First-principles data

## zinc blende Si0.5Ge0.5, Ga_Si–V_Si complex, an ordered alloy, charge 0, spin 1/2, about C1 symmetry, nucleus: Ge with 3 Si at 2.40 to 2.41 Å, with the most spin
r2SCAN on HSE06 geometries results
remark: the isotropic part lacks core polarization
isotropic ⁷³Ge hyperfine constant: -126 MHz
⁷³Ge anisotropic hf coupling A_aniso (A∥ = A_iso + 2A_aniso): -18.3 MHz

## diamond-cubic Ge (space group Fd-3m), interstitial Mn, at the measured lattice, charge +1, spin 2, about C3v symmetry, nucleus: Ge with 4 Ge at 2.43 to 2.51 Å and 1 Mn at 2.59 Å, 2.59 Å from the atom with the most spin, mean of 3 alike
HSE06 results
remark: the isotropic part lacks core polarization
isotropic ⁷³Ge hyperfine constant: 1.16 MHz
⁷³Ge anisotropic hf coupling A_aniso (A∥ = A_iso + 2A_aniso): 0.50 MHz

## rutile GeO2, Y_Ge center, charge +1, spin 1, about C2v symmetry, nucleus: Ge with 6 O at 1.79 to 1.94 Å, 1.94 Å from the atom with the most spin, mean of 2 alike
HSE06 results
remark: the isotropic part lacks core polarization
isotropic ⁷³Ge hyperfine constant: 3.76 MHz
⁷³Ge anisotropic hf coupling A_aniso (A∥ = A_iso + 2A_aniso): 0.12 MHz